Simulation summary

1. (110)-oriented half-Heusler NbRuSb surface (F4̄3m), 10.9 Å film: revPBE E_vac − E_F 3.8 eV
2. Nb₂CN (P3m1), Hᵢ⁰, 36-atom cell, from the pure elements: PW91 (remark: doubtful: it includes the strain energy of another functional's geometry) formation energy E_f -0.4 eV